First-principles data

r2SCAN ΔSCF on r2SCAN+rVV10 geometries predicts that a surface N atom (bonded to 2 Si, and to C of the adsorbate; 0.4 Å below the adsorbate-free surface's top heavy atom) beside intact adsorbed CO on pristine (0001) facet of β-phase Si₃N₄ (coverage 0.67 per nm²) (remark: its lab check passed, but had no case like this; the surface is metastable, as it has a lower form; less sure, as electrons probably drifted into a level that the hole pulls down) has a N 1s BE (vs. E_vac of the adsorbate-free surface, one-point calibration to experiment) of 404.36 eV, a N 1s chemical shift referenced to the substrate's own N 1s line of 1.73 eV and a screening component of the substrate-referenced nitrogen 1s binding-energy shift of 0.26 eV. DFT-PBEsol gives AlN (wurtzite), Lu content 33.3% of cation sites ((0001) film at -3% biaxial strain, one quasi-random Al32Lu16N48 cell, lowest unconstrained path found for polarization reversal in 48 formula units) (remark: not checked against measurements) an energy barrier to polarisation reversal, ΔEb of 50.6 meV per formula unit. optB88-vdW//rev-vdW-DF2 predicts that the (110) face of platinum monosilicide (Pnma) (outer planes as cut: Pt2/Si/Si/Pt at depths of 0.0/0.6/1.0/1.5 Å, axes: 5.7 × 3.6 × 6.0 Å) (remark: not checked against measurements) has a surface formation energy (at mid-range chemical potentials) of 1.57 J/m^2. DFT-r2SCAN gives interstitial Sn in monoclinic ZrO2 (P21/c) (in the lowest form on its migration path) (remark: not checked against measurements) a minimum principal component of the elastic dipole tensor, charge state +4, Fermi level at the valence band maximum (positive for expansion) of 4.4 eV, a P2 (principal elastic dipole components ordered P1 ≤ P2 ≤ P3, positive = expansive), q = +4, EF = E_VBM of 21.7 eV and a largest elastic dipole eigenvalue at charge +4, Fermi energy at the valence-band maximum (positive if the lattice expands) of 33.9 eV. LAK on r2SCAN geometries gives an In atom (bonded to 5 O; 2.76 Å from the defect) at an O vacancy (charge +2; the missing O was bonded to 1 In, 1 Ga and 1 Zn; nearest metals Zn at 2.4 Å, Ga at 2.7 Å, In at 2.8 Å, Zn at 3.2 Å and Zn at 3.3 Å) in amorphous In-Ga-Zn oxide (In:Ga:Zn = 5:1:6) (remark: such values missed their lab check, which had only other elements; a learned potential made the glass) a ¹¹⁵In nuclear quadrupole coupling constant (C_Q) of 301 MHz. r2SCAN+rVV10 predicts that a free-standing (1̄11) slab of monoclinic (P21/c) Hf₀.₅Zr₀.₅O₂ with 5 cation layers (Hf and Zr in alternate planes, at -1.5% biaxial strain, bare) (remark: this method missed its lab check) has a cation interlayer relaxation Δd_1,2 vs. bulk (counted from the higher-E_vac surface) of 0.3 %, a cation interlayer relaxation Δd_2,3 vs. bulk (counted from the higher-E_vac surface) of 0.1 %, a cation interlayer relaxation Δd_3,4 vs. bulk (counted from the higher-E_vac surface) of 0.2 % and a cation interlayer relaxation Δd_4,5 vs. bulk (counted from the higher-E_vac surface) of 0.6 %. RPBE//r2SCAN+rVV10 gives the removal of one surface atom as TiCl(g) on Cl-covered TiN(100) at a coverage of 5.6 Cl atoms/nm², starting from the clean surface (0.71 nm² cell) (remark: not checked against measurements; an upper bound) an E_removal (easiest site found, any ligands from the surface) of 6.43 eV. r2SCAN-D4//ωB97X-D3(BJ) gives the gas-phase dissociative electron attachment e⁻ + MoO2(OMe)2 → MoO2(OMe)⁻ + OCH3 (remark: not checked against measurements) a thermochemical threshold Eth(0 K) of 2.55 eV.